{"formula": "Au2Ag3In3", "sg": "Pmm2", "xc": "PBEsol", "longest distance from In to its first shell of neighbours [Å]": 3.146}